Computed values

Compound, Symmetry, Case, Theory, Remark, Surface energy σ [J/m^2]
Ta3C2, "R-3c, no. 167", "(10-11) surface plane, thickness t = 4.5 Å", DFT (PBEsol), -, 3.52
LiTlZnSe2, C2/m, "(010) surface, 4.1 Å film", hybrid DFT (HSE06), -, 0.26
PdAg2, "Pnma, no. 62", "(001) surface plane, thickness t = 9.1 Å", BEEF-vdW, doubtful: it includes the strain energy of another functional's geometry, 0.94
LaY5Bi6, "C2/m, no. 12", "(010) surface plane, thickness t = 6.7 Å", DFT (r2SCAN), -, 1.11
CdZn2S3, "R3m, no. 160", "(11-20) surface plane, thickness t = 7.8 Å", r²SCAN+D4, -, 0.53
Ni5Ga4Al, P4/mmm, "(110) surface, 6.1 Å film", DFT (PBEsol), -, 1.40
Zr2Pt2Ga, "C2/c, no. 15", "(010) surface plane, thickness t = 5.6 Å", PET-OMat-S (machine-learned potential), -, 1.49
Li4CuNCl2, Immm, "(100) surface, 5.4 Å film", MACE-MPA-0+D3(BJ) (machine-learned potential), -, 1.05
half-Heusler ZrPdGe, "F-43m, no. 216", "(110) surface plane, thickness t = 6.5 Å", DFT (LDA), doubtful: it includes the strain energy of another functional's geometry, 2.18
PtAl4Ge, "P4/mmm, no. 123", "(101) surface plane, thickness t = 6.9 Å", BLYP, doubtful: it includes the strain energy of another functional's geometry, 0.62
CsGaBiH, P3m1, "(11-20) surface, 13.6 Å film", DFT (LDA), doubtful: it includes the strain energy of another functional's geometry, 0.43
Mg4IrCu2, "R-3m, no. 166", "(0001) surface plane, thickness t = 7.0 Å", hybrid DFT (HSE06), doubtful: it includes the strain energy of another functional's geometry, 0.87
Sr2GeNAs, "P21/m, no. 11", "(010) surface plane, thickness t = 3.9 Å", mBEEF, doubtful: it includes the strain energy of another functional's geometry, 0.41
Ru2PtAl3, "Cmmm, no. 65", "(100) surface plane, thickness t = 8.4 Å", DFT (PBEsol), -, 2.48
Sc3Pt2Ag3, P-62m, "(10-10) surface, 18.8 Å film", HSEsol, doubtful: it includes the strain energy of another functional's geometry, 1.91
In2AlSb3, "Cmc21, no. 36", "(010) surface plane, thickness t = 9.1 Å", DFT (LDA), doubtful: it includes the strain energy of another functional's geometry, 0.45